With DFT-PBEsol, we obtain for Al3 As5 In4 Sb2 in R3m, no. 160 (under biaxial strain of -2.4% in the (10-10) plane) a V/N of 26.9 Å3/atom.